Simulation summary

[DFT (r2SCAN)] Pt2CuGe in Cmcm: modulus of rigidity = 53.6 GPa, Young's modulus = 147 GPa, Poisson ratio = 0.37, density = 14.4 g/cm3, K = 183 GPa, AU = 1.4
[r2SCAN+rVV10] K4CuAuSb2 in C2/m, 121Sb Mössbauer spectrum: isomer shift at Sb nuclei (InSb standard) = 1.25 mm/s, Sb quadrupole coupling constant = -5.48 mm/s, Vzz(Sb) = 12.5 ×10²¹ V/m², asymmetry parameter η of the Sb EFG tensor = 0.28
[r2SCAN+rVV10] InPO3 in P-421c: basal-plane hole effective mass = 0.89 m_0, mh* along c = 5.2 m_0
[r2SCAN shifted to the HSE06 gap] RbKGa2H8 in R-3: RI (long-wavelength limit) = 1.61, optical permittivity ε_opt = 2.58, RI at 589 nm = 1.63, optical birefringence (λ → ∞) = 0.005, double refraction for 589 nm light = 0.005, Abbe number = 32